Calculated properties

formula, symmetry, case, theory, optical reflectivity at a wavelength of 589 nm [%], 589 nm refractive index, imaginary refractive index (589 nm), 193 nm refractive index, imaginary refractive index (193 nm)
MnNiSeS, "Pmm2, no. 25", 1/1 SL, rev-vdW-DF2, 41.37, 2.696, 2.176, 1.601, 1.379